compound  space group  system  theory  remark  result
rhombohedral Ga4P4SZn  R3m, No. 160  -  HSE06  -  least vertical distance from the electrons' band to the next, near its edge, in HSE06, up to 5 eV 0.10 eV
2H-S2W  -  -  HSE06  -  least vertical distance from the electrons' band to the next, near its edge, in HSE06, up to 5 eV 0.72 eV; limited density-of-states mass of the electrons in HSE06 1.73 mₑ
AlSi4C4N  R3m  -  HSE06  -  least vertical distance from the electrons' band to the next, near its edge, in HSE06, up to 5 eV 0.86 eV
cubic P4S6  F-43m, No. 216  -  HSE06  -  least vertical distance from the electrons' band to the next, near its edge, in HSE06, up to 5 eV 0.08 eV
tetragonal Ga2GeN4Zn  I-42m, No. 121  -  HSE06  -  least vertical distance from the electrons' band to the next, near its edge, in HSE06, up to 5 eV 1.41 eV
LiLuZn2Te4  R3m  -  HSE06  -  least vertical distance from the electrons' band to the next, near its edge, in HSE06, up to 5 eV 1.63 eV; limited density-of-states mass of the electrons in HSE06 1.42 mₑ
chalcopyrite BeSiAs2  I-42d  -  HSE06  -  least vertical distance from the electrons' band to the next, near its edge, in HSE06, up to 5 eV 0.00 eV
tetragonal AgDySe2  I4_1md, No. 109  -  HSE06  without spin-orbit coupling  least vertical distance from the electrons' band to the next, near its edge, in HSE06, up to 5 eV 0.11 eV
cubic BiLiSe2  Fd-3m, No. 227  -  HSE06  -  least vertical distance from the electrons' band to the next, near its edge, in HSE06, up to 5 eV 0.48 eV
monoclinic Cd2F7Ga  C2/m, No. 12  -  HSE06  -  least vertical distance from the electrons' band to the next, near its edge, in HSE06, up to 5 eV 2.79 eV
trigonal AlGeO3  P-31m, No. 162  carriers: both  HSE06  -  least vertical distance from the electrons' band to the next, near its edge, in HSE06, up to 5 eV 2.16 eV; hole mass in HSE06, in the lightest direction 0.33 mₑ; hole mass in HSE06, in the heaviest direction 1.64 mₑ; assured density-of-states mass of the holes in HSE06 0.90 mₑ; complexity factor of the holes in HSE06 1.5; assured complexity factor of the holes in HSE06 1.5
GeAsSe  Pnna  carriers: electrons  HSE06  -  least vertical distance from the electrons' band to the next, near its edge, in HSE06, up to 5 eV 0.03 eV; limited density-of-states mass of the electrons in HSE06 1.19 mₑ
rhombohedral AlAsSeZn  R3m, No. 160  -  HSE06  -  least vertical distance from the electrons' band to the next, near its edge, in HSE06, up to 5 eV 0.81 eV
orthorhombic Cu3PS2Se2  Pmn2_1, No. 31  -  HSE06  -  least vertical distance from the electrons' band to the next, near its edge, in HSE06, up to 5 eV 0.00 eV; limited density-of-states mass of the electrons in HSE06 0.34 mₑ
ZnInPS  R3m  -  HSE06  -  least vertical distance from the electrons' band to the next, near its edge, in HSE06, up to 5 eV 1.19 eV
rhombohedral GeSnTe2  R3m, No. 160  -  HSE06  -  least vertical distance from the electrons' band to the next, near its edge, in HSE06, up to 5 eV 0.18 eV
Li4YZnP3  R3m  -  HSE06  -  least vertical distance from the electrons' band to the next, near its edge, in HSE06, up to 5 eV 1.48 eV; limited density-of-states mass of the electrons in HSE06 1.39 mₑ
hexagonal Ge3InTe  P6_3mc, No. 186  -  HSE06  -  least vertical distance from the electrons' band to the next, near its edge, in HSE06, up to 5 eV 0.00 eV; mean mass of the heavier carrier in HSE06 0.23 mₑ; contrast between the electrons' and the holes' directions in HSE06 100.0
tetragonal CsInTe2  I-4m2, No. 119  carriers: both  HSE06  -  least vertical distance from the electrons' band to the next, near its edge, in HSE06, up to 5 eV 1.35 eV; hole mass in HSE06, in the lightest direction 0.68 mₑ; hole mass in HSE06, in the heaviest direction 4.19 mₑ; assured density-of-states mass of the holes in HSE06 0.91 mₑ; complexity factor of the holes in HSE06 1.0; assured complexity factor of the holes in HSE06 1.0
c-N4Zr3  I-43d, No. 220  -  HSE06  -  least vertical distance from the electrons' band to the next, near its edge, in HSE06, up to 5 eV 0.00 eV; limited density-of-states mass of the electrons in HSE06 0.64 mₑ
anatase TiO2  I41/amd  -  HSE06  -  least vertical distance from the electrons' band to the next, near its edge, in HSE06, up to 5 eV 0.64 eV
rhombohedral AsBeGaTe  R3m, No. 160  -  HSE06  -  least vertical distance from the electrons' band to the next, near its edge, in HSE06, up to 5 eV 0.40 eV
ZrSe2S  P21/m  carriers: both  HSE06  -  least vertical distance from the electrons' band to the next, near its edge, in HSE06, up to 5 eV 0.16 eV; hole mass in HSE06, in the lightest direction 0.53 mₑ; hole mass in HSE06, in the heaviest direction 5.97 mₑ; assured density-of-states mass of the holes in HSE06 3.05 mₑ; complexity factor of the holes in HSE06 4.2; assured complexity factor of the holes in HSE06 4.0
rhombohedral PtSSe  R3m, No. 160  -  HSE06  -  least vertical distance from the electrons' band to the next, near its edge, in HSE06, up to 5 eV 1.42 eV; limited density-of-states mass of the electrons in HSE06 1.04 mₑ